Calculated properties

formula  case  method  remark  calculated bandgap variation arising from impurity-induced lattice strain alone [eV]
F-43m GaAs host with thallium incorporated at 3.12% of the gallium lattice positions (6.9×10²⁰ cm⁻³)  periodic array of neutral dopants, at the undoped r2SCAN lattice  r²SCAN  not checked against measurements  -0.075